Ca₃BN₃ in P4/mmm was studied in r2SCAN + spin-orbit coupling (remark: The undoped crystal's own electrons and holes change the coefficient by 10 μV/K or more up to 10¹⁸ per cm³ at 900 K, and the second set's often at heavier doping and lower temperature too. Those values hang on the gap, and on giving electrons and holes the same relaxation time. r2SCAN usually makes a gap too narrow. HSE06 gives these bands a gap of 1.32 eV), where its undoped Seebeck coefficient with scattering by density of states (600 K) equals -696 μV/K and its undoped Seebeck coefficient with scattering by density of states (900 K) equals -453 μV/K.

intermetallic TaTc in Pm3̄m was studied in r2SCAN + spin-orbit coupling (remark: The undoped crystal's own electrons and holes change the coefficient by 10 μV/K or more up to 10²¹ per cm³ at 300 K, up to 10²¹ at 600 K and up to 10²¹ at 900 K, and the second set's often at heavier doping and lower temperature too. Those values hang on the overlap, and on giving electrons and holes the same relaxation time. HSE06 gives these bands no gap), where its undoped Seebeck coefficient with scattering by density of states (300 K) equals 1 μV/K, its undoped Seebeck coefficient with scattering by density of states (600 K) equals 2 μV/K and its undoped Seebeck coefficient with scattering by density of states (900 K) equals 2 μV/K.